{"formula": "a-InGaZnO₄ model prepared by cooling at 270 K/ps", "case": "O atom (bonded to 1 In, 1 Ga and 2 Zn; to 1 In, 1 Ga and 1 Zn without the defect; 3.12 Å from the defect) at an O vacancy holding one H (charge -1; as H on metal; the missing O was bonded to 2 In and 2 Zn; nearest metals Zn at 1.9 Å, In at 2.0 Å, In at 2.5 Å, Zn at 2.8 Å and In at 3.5 Å)", "xc": "HSE06 on r²SCAN geometries", "remark": "such values missed their lab check; a learned potential made the glass; metals trap two of the electrons, and in HSE06 such forms are almost never as stable as charge +1; includes a lasting rearrangement of the glass", "C_Q (e²qQ/h) of ¹⁷O [MHz]": 2.76}
{"formula": "amorphous In-Ga-Zn-O (In:Ga:Zn = 3:1:2)", "case": "O atom (bonded to 2 In and 2 Zn at 1.94 to 2.22 Å), no defects, quench #5", "xc": "HSE06 on r²SCAN geometries", "remark": "such values missed their lab check; a learned potential made the glass", "C_Q (e²qQ/h) of ¹⁷O [MHz]": 3.53}
{"formula": "amorphous In-Ga-Zn oxide (In:Ga:Zn = 5:1:3)", "case": "O atom (bonded to 1 In, 1 Ga and 2 Zn; 2.75 Å from the defect) at interstitial H (charge +1; as a hydroxyl; nearest metals In at 2.3 Å, In at 2.5 Å, In at 2.6 Å, Ga at 2.6 Å and In at 3.2 Å)", "xc": "HSE06 on r²SCAN geometries", "remark": "such values missed their lab check; a learned potential made the glass", "C_Q (e²qQ/h) of ¹⁷O [MHz]": 2.69}
{"formula": "amorphous In-Ga-Zn oxide (In:Ga:Zn = 10:1:1)", "case": "O atom (bonded to 3 In; 2.84 Å from the defect) at an O vacancy holding two H (charge 0; as two H on metals; the missing O was bonded to 3 In and 1 Zn; nearest metals In at 2.1 Å, In at 2.2 Å, Zn at 2.3 Å, In at 3.1 Å and In at 3.2 Å)", "xc": "r²SCAN", "remark": "such values missed their lab check; a learned potential made the glass", "C_Q (e²qQ/h) of ¹⁷O [MHz]": 4.75, "asymmetry parameter of the nuclear quadrupole interaction": 0.34}